Computed values

[PBEsol] Cu: the Cu(111) surface with 1 O and 1 Si added, structure 3741f5: total energy change from the initial state = -0.25 eV
[HSE06] RbLiMgO₂ in I4̄m2, #119: calculated energy gap = 5.00 eV